## amorphous oxide with a metal composition of In:Ga:Zn = 2:1:1, O atom (bonded to 3 In; to 4 In without the defect; 3.77 Å from the defect) at an O vacancy holding one H (charge -1; as H on metal; the missing O was bonded to 3 In and 1 Ga; nearest metals In at 1.8 Å, In at 2.4 Å, Ga at 2.6 Å, In at 3.5 Å and In at 3.6 Å)
LAK on r²SCAN geometries results
remark: such values missed their lab check; a learned potential made the glass; it may ionize in a larger cell; metals trap two of the electrons, and in HSE06 such forms are almost never as stable as charge +1; includes a lasting rearrangement of the glass
¹⁷O NMR quadrupolar coupling parameter C_Q: 3.04 MHz

## tetragonal BaTiO3 (P4mm), Zn on Ba's site
r2SCAN results
remark: the perfect host is probably unstable at 0 K; this charge state isn't settled
Bader charge of the Zn atom in charge state +4: 1.42 e

## bare Pt(111), reaction aniline → NHPh* + H* (by N-H scission), 1.07 nm² cell
r²SCAN+rVV10 results
remark: its electronic state is in doubt
Bader charge of the reacting Pt atom at the transition state: 0.15 e
Bader charge of the reacting N atom at the transition state: -1.00 e
Bader charge of the reacting H atom at the transition state: 0.23 e

## amorphous SiO2 with 4.1 OH per nm², reaction Mo(CO)6 → Mo(CO)5* + CO at a full inhibitor layer of trimethoxy(propyl)silane (bound by Si(nPr)(OMe)3 + H* → SiC5H13O2* + CH4O; 2.8 per nm²), 1.45 nm² cell, gas at 10 Pa
transition-state theory on ωB97M-V//r²SCAN+rVV10 results
remark: not checked against measurements; from a constrained structure, not a true saddle; one patch of a glass that a learned potential made; the final products' energy is unknown; the slab has a lower form; with estimated vibrations
log10 of the net turnover frequency in s⁻¹ at 150 °C, neglecting competing reactions: -38.6
log10 of the net turnover frequency in s⁻¹ at 250 °C, neglecting competing reactions: -31.3
log10 of the net turnover frequency in s⁻¹ at 350 °C, neglecting competing reactions: -26.3